DFT results

r2SCAN on HSE06 geometries predicts that the S-Sn pair (S_O–Sn_Si) in quartz (silica) (P3221, No. 154) (charge +1, spin 1/2, about C1 symmetry, nucleus: O with 2 Si at 1.62 Å, 3.3 Å from the atom with the most spin) has a quadrupolar coupling constant χ of oxygen-17 of -4.94 MHz and a N↑ − N↓ in the atom's Voronoi cell of 0.017 electrons.